When Mg5Zn2 (001) (C2/c) (outermost layer Mg, subsurface Zn) is calculated with r2SCAN, the surface relaxation Δz of the outer Mg atoms (relative to the slab center, outward positive) is -0.52 Å. We ran r2SCAN on Y2RuPt (100) (P4/mmm) (outermost layer half a layer of RuPt, subsurface 2 Y) and found that its surface energy is 1.7 J m-2. We ran r2SCAN on RbOs2O6 (Fd-3m) and found that its magnetization M is 0.0 μB/atom. We ran r2SCAN on a dilute Cu solute in NiBi (Cmcm) (remark: it replaces Ni) and found that its solution energy referenced to the solute chemical potential at saturation is 0.10 eV and its ΔV is 4.1 Å³ per solute atom. When TbCo2Si2 (001) (I4/mmm) (outermost layer half a layer of Tb, subsurface Si) is calculated with r2SCAN, the WF is 2.7 eV. We ran r2SCAN+rVV10 on the (0001) surface of Ba3Bi2Te2S4 (R-3m) (ending in Te over Bi, from the bulk band edges) and found that its ionization potential is 5.5 eV. We ran r2SCAN with HSE06 band edges on Li on Ca's site in K2NiF4-type Ca2GeO4 (I4/mmm) and found that its acceptor level (0/-1) above Ev is 1.05 eV and its acceptor level (0/-1) below Ec is 4.03 eV. We ran r2SCAN on YAu2Ga (0001) (P6_3/mmc) (outermost layer Au, subsurface Y) and found that its WF is 4.5 eV. When Ag2CuAsS4 (001) (I-4) (outermost layer Cu (out of AgCu), subsurface 2 S, from the bulk band edges) is calculated with HSE06, the conduction band minimum below the vacuum level is 4.5 eV. When Co3FeS4 (110) (P-43m) (outermost layer half a layer of Co2S2, subsurface CoFeS2) is calculated with r2SCAN, the tensile surface stress τ averaged over in-plane directions is -0.4 N/m. When Hf3MoC4 (R-3m) is calculated with r2SCAN, the formation energy from the elements is -0.8 eV atom⁻¹. We ran r2SCAN+rVV10 with HSE06 band edges on a vacancy on the Ga sublattice in GaAl4Sb5 (Imm2) (remark: further charges may be stable) and found that its transition level (+1/-1) above Ev is 0.20 eV, its transition level (+1/-1) below Ec is 1.40 eV, its double acceptor level (-1/-2) above Ev is 0.75 eV, its double acceptor level (-1/-2) below Ec is 0.85 eV, its triple acceptor level (-2/-3) above Ev is 0.86 eV and its triple acceptor level (-2/-3) below Ec is 0.74 eV.